Simulation summary

half-Heusler VCoSn in F4̄3m, cubic, at 300 K | r2SCAN | median mean free path Λ of thermal energy carriers: 47 nm | median group speed of heat-conducting phonon modes: 2.8 km s⁻¹ | median phonon lifetime (heat-carrying modes): 16 ps
rhombohedral Li₃Fe₂(PO₄)₃, at 300 K | r2SCAN+U | median mean free path Λ of thermal energy carriers: 31 nm | median group speed of heat-conducting phonon modes: 3.7 km s⁻¹ | median phonon lifetime (heat-carrying modes): 6.7 ps
BaGaAlS4 in P4/nbm, at 600 K | r2SCAN+rVV10 | median mean free path Λ of thermal energy carriers: 7.9 nm | median group speed of heat-conducting phonon modes: 2.4 km s⁻¹ | median phonon lifetime (heat-carrying modes): 3.9 ps
Ti₂V₄O₉ in P3̄c1, trigonal, at 600 K | r2SCAN+U | median mean free path Λ of thermal energy carriers: 27 nm | median group speed of heat-conducting phonon modes: 4.1 km s⁻¹ | median phonon lifetime (heat-carrying modes): 6.0 ps
Zr₃N₄ in R3̄m, rhombohedral, at 300 K | r2SCAN | median mean free path Λ of thermal energy carriers: 8.4 nm | median group speed of heat-conducting phonon modes: 3.9 km s⁻¹ | median phonon lifetime (heat-carrying modes): 2.3 ps
SrFe₃O(PO₄)₃ in P2₁/m, monoclinic, at 600 K | r2SCAN+U | median mean free path Λ of thermal energy carriers: 7.2 nm | median group speed of heat-conducting phonon modes: 2.6 km s⁻¹ | median phonon lifetime (heat-carrying modes): 2.6 ps
RbTi2(PO4)3 in R-3c, at 600 K | r2SCAN | median mean free path Λ of thermal energy carriers: 0.94 nm | median group speed of heat-conducting phonon modes: 2.3 km s⁻¹ | median phonon lifetime (heat-carrying modes): 0.43 ps
BaCaGa₄O₈ in Imm2, orthorhombic, at 300 K | r2SCAN | median mean free path Λ of thermal energy carriers: 23 nm | median group speed of heat-conducting phonon modes: 2.6 km s⁻¹ | median phonon lifetime (heat-carrying modes): 8.3 ps
ZnMnSi2O6 in C2/c, at 600 K | r2SCAN+U | median mean free path Λ of thermal energy carriers: 8.1 nm | median group speed of heat-conducting phonon modes: 3.2 km s⁻¹ | median phonon lifetime (heat-carrying modes): 2.4 ps
chalcopyrite BeSiAs2 in I-42d, at 600 K | r2SCAN | median mean free path Λ of thermal energy carriers: 190 nm | median group speed of heat-conducting phonon modes: 3.3 km s⁻¹ | median phonon lifetime (heat-carrying modes): 49 ps
Zn₃BeTe₄ in I4̄2m, tetragonal, at 600 K | r2SCAN+rVV10 | median mean free path Λ of thermal energy carriers: 180 nm | median group speed of heat-conducting phonon modes: 2.1 km s⁻¹ | median phonon lifetime (heat-carrying modes): 77 ps
luzonite-type In₀.₂₅Ga₀.₇₅As, at 300 K | r2SCAN+rVV10 | median mean free path Λ of thermal energy carriers: 250 nm | median group speed of heat-conducting phonon modes: 2.5 km s⁻¹ | median phonon lifetime (heat-carrying modes): 95 ps
PdInF₆ in P1̄, triclinic, at 300 K | r2SCAN | median mean free path Λ of thermal energy carriers: 19 nm | median group speed of heat-conducting phonon modes: 2.7 km s⁻¹ | median phonon lifetime (heat-carrying modes): 6.5 ps
Cs₃Na₂SnP₃ in Cmce, orthorhombic, at 300 K | r2SCAN+rVV10 | median mean free path Λ of thermal energy carriers: 27 nm | median group speed of heat-conducting phonon modes: 1.7 km s⁻¹ | median phonon lifetime (heat-carrying modes): 13 ps
SnS2 in R-3m, at 600 K | r2SCAN+rVV10 | median mean free path Λ of thermal energy carriers: 23 nm | median group speed of heat-conducting phonon modes: 3.0 km s⁻¹ | median phonon lifetime (heat-carrying modes): 7.0 ps
Sr₂GeSe₂S₂ in Ama2, orthorhombic, at 600 K | r2SCAN+rVV10 | median mean free path Λ of thermal energy carriers: 11 nm | median group speed of heat-conducting phonon modes: 2.1 km s⁻¹ | median phonon lifetime (heat-carrying modes): 4.8 ps
LiPdAlF₆ in P3̄1c, trigonal, at 300 K | r2SCAN | median mean free path Λ of thermal energy carriers: 32 nm | median group speed of heat-conducting phonon modes: 3.2 km s⁻¹ | median phonon lifetime (heat-carrying modes): 8.1 ps
KPrF₄ in Pnma, orthorhombic, at 300 K | r2SCAN | median mean free path Λ of thermal energy carriers: 13 nm | median group speed of heat-conducting phonon modes: 2.4 km s⁻¹ | median phonon lifetime (heat-carrying modes): 5.2 ps
AgScHfS4 in Imma, at 600 K | r2SCAN | median mean free path Λ of thermal energy carriers: 21 nm | median group speed of heat-conducting phonon modes: 2.0 km s⁻¹ | median phonon lifetime (heat-carrying modes): 9.2 ps
Cu₃PSe₃S in Cm, monoclinic, at 300 K | r2SCAN | median mean free path Λ of thermal energy carriers: 110 nm | median group speed of heat-conducting phonon modes: 2.4 km s⁻¹ | median phonon lifetime (heat-carrying modes): 38 ps
A15 Nb₃Si in Pm3̄n, cubic, at 600 K | r2SCAN | median mean free path Λ of thermal energy carriers: 33 nm | median group speed of heat-conducting phonon modes: 3.1 km s⁻¹ | median phonon lifetime (heat-carrying modes): 9.5 ps
Ba₂Zn₂Ga₂Cr₇Sn₂O₂₂ in P3̄m1, trigonal, at 300 K | r2SCAN+U | median mean free path Λ of thermal energy carriers: 49 nm | median group speed of heat-conducting phonon modes: 3.1 km s⁻¹ | median phonon lifetime (heat-carrying modes): 13 ps
BaLa₂ZnO₅ in I4/mcm, tetragonal, at 300 K | r2SCAN | median mean free path Λ of thermal energy carriers: 15 nm | median group speed of heat-conducting phonon modes: 2.4 km s⁻¹ | median phonon lifetime (heat-carrying modes): 6.3 ps
Sc₂SiO₅ in I4₁/amd, tetragonal, at 600 K | r2SCAN | median mean free path Λ of thermal energy carriers: 6.1 nm | median group speed of heat-conducting phonon modes: 4.3 km s⁻¹ | median phonon lifetime (heat-carrying modes): 1.7 ps
pyroxene-type FeGeO₃, at 300 K | r2SCAN+U | median mean free path Λ of thermal energy carriers: 49 nm | median group speed of heat-conducting phonon modes: 3.1 km s⁻¹ | median phonon lifetime (heat-carrying modes): 12 ps
CaAlO(BO₃) in Ccc2, orthorhombic, at 300 K | r2SCAN | median mean free path Λ of thermal energy carriers: 25 nm | median group speed of heat-conducting phonon modes: 3.4 km s⁻¹ | median phonon lifetime (heat-carrying modes): 6.7 ps
corundum-type Mg4Ta2O9 in P-3c1, at 600 K | r2SCAN | median mean free path Λ of thermal energy carriers: 27 nm | median group speed of heat-conducting phonon modes: 3.5 km s⁻¹ | median phonon lifetime (heat-carrying modes): 6.9 ps
RbRa₂Ni₂F₉ in R3m, rhombohedral, at 300 K | r2SCAN+U | median mean free path Λ of thermal energy carriers: 18 nm | median group speed of heat-conducting phonon modes: 2.0 km s⁻¹ | median phonon lifetime (heat-carrying modes): 7.7 ps
YMgCrS4 in Imma, at 600 K | r2SCAN | median mean free path Λ of thermal energy carriers: 52 nm | median group speed of heat-conducting phonon modes: 2.8 km s⁻¹ | median phonon lifetime (heat-carrying modes): 15 ps
Na₆MnTe₄ in P6₃mc, hexagonal, at 300 K | r2SCAN+rVV10 | median mean free path Λ of thermal energy carriers: 15 nm | median group speed of heat-conducting phonon modes: 1.4 km s⁻¹ | median phonon lifetime (heat-carrying modes): 10 ps
MgBeS2 in I-42d, at 300 K | r2SCAN | median mean free path Λ of thermal energy carriers: 94 nm | median group speed of heat-conducting phonon modes: 3.8 km s⁻¹ | median phonon lifetime (heat-carrying modes): 23 ps
GaNbO4 in P2/c, at 300 K | r2SCAN | median mean free path Λ of thermal energy carriers: 24 nm | median group speed of heat-conducting phonon modes: 3.5 km s⁻¹ | median phonon lifetime (heat-carrying modes): 6.2 ps